Computed values

| Formula | Symmetry | System | Method | Remark | Result |
|---|---|---|---|---|---|
| molybdenum monophosphide (MoP) | P-6m2 | - | HSE | - | density of states within about 0.4 eV of the Fermi energy 0.304 states/eV per atom |
| SrCa5O6 | C2/m | Ca-site Bi (site 1 of 3), 1/15 substitution | HSE | doubtful: it includes the strain energy of another functional's geometry | substitution energy 6.30 eV |